DFT results

With HSEsol, we obtain for UIr2Ge2 (I4/mmm) ((001) plane strained biaxially by +3%) (remark: not the ground state) a total magnetic moment per atom of 0.43 μ_B/atom.

With r²SCAN, we obtain for Al2Se3 (Pna21) (+1.6% uniaxial strain along [100]) a longest center-to-vertex distance in the Se coordination polyhedron of 3.242 Å and an avg. transverse strain εT of -0.335 %.

With GGA-PBEsol, we obtain for Ti6MnCo (Cmmm) an atomic volume of 14.5 Å^3/atom.

Calculations on Fe5B2 (C2/c) with r²SCAN (remark: doubtful) yield a ΔHf of -0.15 eV/atom.

Calculations on CrFe5Al2 (I4/mmm) with GGA-PBEsol yield an orbital contribution to the magnetic moment of the most magnetic element of 0.020 Bohr magnetons, a Hill-averaged Poisson ratio of 0.278, an aggregate compressional wave velocity VP of 7.176 km/s, an isotropic aggregate VS of 3.981 km/s and a ΘD (elastic) of 594.0 K.

Calculations on Ca2FeIr4Ge3 (P-4m2) with LAK (remark: doubtful: it includes the strain energy of another functional's geometry) yield a ΔHf of -0.63 eV/atom.

Calculations on Ca2Ge4Se3S3 (P2/m) (on the lattice of Ca2Sn4Se3S3) with r²SCAN yield a me* of 0.24 m_0.

With r²SCAN, we obtain for CaLi4P2 (Cmmm) a ΔHf of -0.69 eV/atom.